* Y3O3S (R-3), holes: r2SCAN + SOC (remark: The undoped crystal's own electrons and holes change the coefficient by 10 μV/K or more up to 10¹⁸ per cm³ at 600 K and up to 10¹⁹ at 900 K, and the second set's often at heavier doping and lower temperature too. Those values, of which some even have their sign reversed, hang on the gap, and on giving electrons and holes the same relaxation time. r2SCAN usually makes a gap too narrow. HSE06 gives these bands a gap of 1.39 eV) maximum power factor divided by relaxation time at 300 K 20 ×10¹⁰ W/(m K² s), maximum power factor divided by relaxation time at 600 K 23 ×10¹⁰ W/(m K² s), maximum power factor divided by relaxation time at 900 K 23 ×10¹⁰ W/(m K² s)
* AgC2O2 (P2_1/c, monoclinic), holes: r2SCAN + SOC maximum power factor divided by relaxation time at 300 K 12 ×10¹⁰ W/(m K² s), maximum power factor divided by relaxation time at 600 K 18 ×10¹⁰ W/(m K² s), maximum power factor divided by relaxation time at 900 K 21 ×10¹⁰ W/(m K² s)